DFT results

Calculations on tetragonal Ni4Cu3Co (P4/mmm) with EAM (force field) yield a bulk modulus of 153 GPa.